the Si adatom on Si-terminated C11b MoSi2(112), top atoms shifted to the lowest form found in the cut's own cell
functional: PBEsol + transition-state theory with r2SCAN vibrations
remark: the same calculation in r2SCAN missed its lab check on pure metals' adatoms; may depend on the cell's size; this form of the face wouldn't be stable in equilibrium
log10 D_defect (cm²/s) at 300 °C, ⊥ [11-1]: -8.3

WSi2 (I4/mmm), W_Si-V_Si pair
functional: RPBE + transition-state theory with r2SCAN vibrations
remark: the same calculation in r2SCAN missed its lab check on diffusion in compounds; a lower path may exist; uses lower magnetic states in which it wasn't relaxed
log10(D_defect,c / cm² s⁻¹) at 300 °C: -28.8